First-principles data

Q: What does DFT (PBEsol) give for a Zn atom occupying a Ga lattice site in NiGa$_{4}$Al [I4/mcm] (1/16 substitution) (remark: doubtful)?
A: The energy of substitution is 0.26 eV.